Crystal & Space group & Case & Functional & Result \\
\hline
orthorhombic Au4 Fr4 S1 Se3 & Imm2 & P = 3 GPa & r²SCAN & maximum first-shell Se–neighbour separation r$_{max}$ 2.428 Å; volume change -13.34 % \\
orthorhombic Mg1 S1 Se1 Zn1 & Pmm2 & P = 2 GPa & r²SCAN & maximum first-shell Se–neighbour separation r$_{max}$ 2.514 Å; volume change -2.986 % \\
monoclinic Ag2 Ba1 S2 Se1 Sr1 & Cm & P = 1 GPa & r²SCAN & maximum first-shell Se–neighbour separation r$_{max}$ 3.219 Å; volume change -2.047 % \\
triclinic K2 Se3 Sn1 & P$\bar{1}$ & -1% isotropic strain within the (001) plane & r²SCAN & maximum first-shell Se–neighbour separation r$_{max}$ 2.623 Å; strain perpendicular to the (001) plane 0.907 % \\